Calculated properties

WO3 in P4/nmm was studied in PET-OMat-S (machine-learned potential) (remark: doubtful), where its G$_{VRH}$ equals 124.4 GPa, its Young's modulus E in the Hill approximation equals 312.8 GPa, its single-crystal elastic constant C11 equals 380.0 GPa, its single-crystal elastic constant C12 equals 243.4 GPa, its single-crystal elastic constant C13 equals 30.52 GPa and its single-crystal elastic constant C33 equals 566.4 GPa.